Simulation summary

- amorphous ternary oxide containing indium and gallium in a mole ratio of 3 to 1, O atom (neighbours Ga at 1.84 Å (which has 4 O), In at 2.10 Å (6 O), In at 2.17 Å (6 O); 2.51 Å from the defect) at an O vacancy (charge 0; the missing O was bonded to 1 In and 2 Ga; nearest metals Ga at 1.5 Å, In at 1.9 Å, Ga at 2.4 Å, Ga at 2.7 Å and Ga at 3.5 Å): LAK with a full core hole on r2SCAN geometries (remark: such values missed their lab check; a learned potential made the glass) O K-edge XAS onset shift vs. the same atom in the defect-free structure -0.40 eV, E_centroid(with defect) − E_centroid(without defect) for the same atom's O K-edge absorption -0.33 eV
- a-In–Ga–Zn–O with cation ratio In:Ga:Zn = 2:2:1, O atom (bonded to 2 In and 1 Ga at 1.88 to 2.19 Å), sample 6, generated by quenching, no defect introduced: r2SCAN (remark: such values missed their lab check; a learned potential made the glass) ¹⁷O QCC (C_Q) 4.74 MHz, electric field gradient asymmetry parameter 0.60
- O vacancy near the interface of orthorhombic Hf0.5Zr0.5O2(100) on amorphous SiO2, 5.7 Å deep in the a-SiO2 layer measured from interface 1, bonded to 2 Si: TASK (remark: one site in one model; shallow levels aren't counted; includes a wider rearrangement of the stack) stable charge state (EF at VBM of orthorhombic Hf0.5Zr0.5O2) 2 e, most stable charge state for EF at the conduction band minimum of orthorhombic Hf0.5Zr0.5O2 0.00 e
- a-In–Ga–Zn–O with cation ratio In:Ga:Zn = 2:3:1, O atom (bonded to 1 In and 2 Ga; 2.12 Å from the defect) at an O vacancy (charge +2; the missing O was bonded to 1 In, 2 Ga and 1 Zn; nearest metals Ga at 1.9 Å, Ga at 2.2 Å, Zn at 2.3 Å, In at 2.7 Å and Ga at 3.0 Å): LAK on r2SCAN geometries (remark: such values missed their lab check; a learned potential made the glass) ¹⁷O QCC (C_Q) 5.89 MHz
- gas-phase reaction Hf(N(CH3)2)4 + SiH3NHSiH3 → Hf(N(SiH3)2)(N(CH3)2)3 + HN(CH3)2, second reactant: a molecular model of an imide bridge; surface modeled: silicon nitride: PBE0-D3(BJ)//ωB97X-D3(BJ) (remark: not checked against measurements) ΔrH(298 K) -33.5 kJ mol⁻¹
- bare Si(001)-2×1, band of the bend of SiH bonded to three Si (2 modes per cell) at the reacting site after the step Ge2H6(g) → Ge2H5* + H* (at neighbouring atoms of two dimers in one row (bare Si and bare Si)), simulation cell of 2.4 nm²: PBEsol (remark: not checked against measurements; the product may have lower forms; rough, from few k-points) sum of the two in-plane components of the infrared intensity per cell 480 km/mol
- gas-phase reaction Ru(triaz)3 → Ru(triaz)2 + triaz, triaz: 1,3-diisopropyltriazenido: a collision-limit estimate on r2SCAN-D4//PBE0-D3(BJ) (remark: not checked against measurements) log10(k∞,max/s⁻¹) at 200 °C -10.5, log10(k∞,max/s⁻¹) at 300 °C -4.7, log10(k∞,max/s⁻¹) at 400 °C -0.6
- gaseous InH2(NH3), name: amminedihydridoindium: CCSD(T)//ωB97X-D3(BJ) (remark: not checked against measurements) vertical IP 6.52 eV, adiabatic ionization energy 5.62 eV, electron affinity at the fixed neutral geometry 0.34 eV, adiabatic EA with the anion optimized to a complex of weakly interacting fragments 1.06 eV, VDE of the anion (dissociated into weakly bound fragments) 1.93 eV
- Mo3Si (Pm-3n), antisite disorder, long-range order parameter 0.75, where 1 is ordered and 0 random: PBEsol electronic density of states at the Fermi energy, N(EF) 0.58 states/(eV atom), energy per atom relative to the perfect crystal 0.148 eV per atom
- zinc-blende GaAs (F-43m, no. 216), C-on-As substitution (CAs), charge state -1, free-carrier scattering neglected, defect concentration 1 × 10²⁰ cm⁻³: PBEsol (partly with r2SCAN force constants) + T-matrix and Boltzmann transport (remark: the same calculation in r2SCAN missed its lab check on dopants that give free carriers; the defect's scattering is probably a little low) lattice thermal conductivity κL at room temperature including only the force-constant perturbation of the defect 28.7 W m-1 K-1
- low-cristobalite SiO2(101) (single-silanol coverage: 4.9 nm⁻²), band of the symmetric C-H stretch of CH3 bonded to C (one mode per cell) at the reacting site after the step O-H* + Ru(EtCp)(dmpd) → O-Ru(EtCp)* + Hdmpd (dmpd = 2,4-dimethylpentadienyl), simulation cell of 1.6 nm²: r2SCAN+rVV10 (remark: not checked against measurements; the product may have lower forms) out-of-plane IR intensity per cell 1.4 km/mol
- clean W(110) surface versus an a-SiO2 surface with 4.1 OH groups per nm², initial uptake of isopropoxodimethylaluminium after the inhibitor (dimethylamino)trimethylsilane (100 Pa; a layer with a one-molecule gap in each cell wherever it stays), partial pressure of the precursor: 10 Pa: transition-state theory on optB88-vdW//r2SCAN+rVV10 (no better than guessing on published processes) (remark: r2SCAN+rVV10 missed its lab check on sticking probabilities; first steps on ideal surfaces, not a film's selectivity; one patch of a glass that a learned potential made; the reference surface relaxed to a lower form; the slab has a lower form; this approach missed its lab check on selectivity; uptake on SiO2 is rough; uptake on W(110) may be too high) base-10 logarithm of the uptake rate on W(110) relative to SiO2 at 150 °C 0.0, base-10 logarithm of the uptake rate on W(110) relative to SiO2 at 250 °C 0.1
- a-In–Ga–Zn–O with cation ratio In:Ga:Zn = 4:1:1, O atom (bonded to 3 In and 1 Ga; 3.08 Å from the defect) at an O vacancy holding one H (charge +1; as H on metal; the missing O was bonded to 2 In, 1 Ga and 1 Zn; nearest metals Ga at 2.0 Å, Zn at 2.2 Å, In at 2.4 Å, In at 2.6 Å and In at 2.8 Å): r2SCAN (remark: not checked against measurements; a learned potential made the glass; without the cell's charged background, about 0.2 eV higher per unit of positive charge; with the core hole its sign may differ) initial-state O 1s binding energy relative to the average for oxygen in the defect-free film -0.06 eV, initial-state oxygen 1s core-electron binding energy minus that of the same atom without the defect 0.05 eV
- Y-doped wurtzite AlN with Y on 8.33% of cation sites, (0001) film, εxx = εyy = +3%, single SQS cell (Al44Y4N48): PBEsol (remark: not checked against measurements) unit-cell parameter a 3.269 Å, c-axis length 4.902 Å
- the aqueous cleavage of the Ge-H bond of Ge(OH)3-H by water, 3 further explicit waters, in pure water, associative path: ωB97M-V/C-PCM//B3LYP-D4 (remark: this method missed its lab check; the change with temperature is unreliable; ωB97M-V's barriers for Ge and SiGe are far above those from measured etch rates) log10 of the pseudo-first-order Eyring rate constant per bond in s⁻¹ at 80 °C in pure water -9.7, log10 of the pseudo-first-order Eyring rate constant per bond in s⁻¹ at 160 °C in pure water -7.1
- amorphous-phase InGaZnO4, Zn atom (neighbours O at 1.95, 1.99, 2.04 and 2.09 Å; nearest metal Ga at 2.78 Å; 2.13 Å from the defect) at an O vacancy (charge +2; the missing O was bonded to 1 Ga and 3 Zn; nearest metals Zn at 2.1 Å, Zn at 2.6 Å, Zn at 2.7 Å, Ga at 2.9 Å and In at 3.5 Å): HSE06 on r2SCAN geometries (remark: such values missed their lab check; a learned potential made the glass) ⁶⁷Zn quadrupolar coupling constant C_Q 22.4 MHz, electric field gradient asymmetry parameter 0.31
- gas-phase dissociation TaF5(thf)⁺ (in loosely held pieces) → TaF5⁺ + THF, thf: tetrahydrofuran: ωB97M-V//ωB97X-D3(BJ) (remark: not checked against measurements) dissociation energy D_0 4.46 eV
- gas-phase dissociative ionization e⁻ + MeNH2 → NHMe + H⁺ + 2 e⁻, parent molecule: methylamine: B2GP-PLYP-D3(BJ)//ωB97X-D3(BJ) (remark: this method's mean absolute error is over its lab check's limit) thermodynamic threshold energy at 0 K 17.70 eV
- amorphous ternary oxide containing gallium and zinc in a mole ratio of 5 to 1, Ga atom (bonded to 4 O; 3.34 Å from the defect) at an O vacancy (charge 0; the missing O was bonded to 2 Ga and 1 Zn; nearest metals Ga at 1.6 Å, Ga at 1.8 Å, Zn at 2.5 Å, Ga at 3.0 Å and Ga at 3.3 Å): r2SCAN (remark: not checked against measurements; a learned potential made the glass; with the core hole its sign may differ) initial-state Ga 1s binding energy relative to the average for gallium in the defect-free film -0.03 eV, initial-state gallium 1s core-electron binding energy minus that of the same atom without the defect -0.23 eV
- Mo (110), bare, Mo(CO)6 adsorbed on a full inhibitor layer of methanesulfonic acid (bound by MeSO3H → CH3SO3* + ½ H2; 5.9 per nm²), less one molecule per cell,, 1.54 nm² surface unit cell, gas-phase pressure of 10 Pa: transition-state theory on optB88-vdW//r2SCAN+rVV10 (remark: not checked against measurements; the reference layer relaxed to a lower form; with estimated vibrations) log10 θeq of the intact molecule at 250 °C, neglecting reactions -7.6
- Hf (P6_3/mmc, no. 194), Bi solute atom at an Hf lattice site near the I2 SF on (0001): PBEsol on r2SCAN geometries (remark: not checked against measurements) E_seg at the site nearest the fault plane, negative for binding -0.587 eV
- gas-phase dissociation AcOEt → CH3C(O)OCH2 + CH3, parent molecule: ethyl acetate: ωB97M-V//ωB97X-D3(BJ) (remark: not checked against measurements; a structure keeps a stray imaginary mode) 0 K bond dissociation energy 3.79 eV
- reaction SiF* → F* + Si* on Si/Ti-terminated C54-TiSi2(131) (axes a < b < c): harmonic transition-state theory on r2SCAN+rVV10//rev-vdW-DF2 (remark: the same calculation in rev-vdW-DF2 missed its lab check on barriers; the saddle is mainly another motion than the bond's breaking) log10 kf(200 °C) in s⁻¹ 10.7, log10 kf(300 °C) in s⁻¹ 11.0, log10 kf(400 °C) in s⁻¹ 11.2, log10 of the reverse reaction rate per site in s⁻¹ at unit coverages and 300 °C 3.7
- H_O (one H on an O site) in amorphous In-Ga-Zn oxide with In:Ga:Zn = 1:1:2, q = 0, H–Zn = 1.77 Å, H–In = 1.93 Å, nearest O at 2.65 Å from H: r2SCAN (remark: a learned potential made the glass) H Bader charge -0.46 e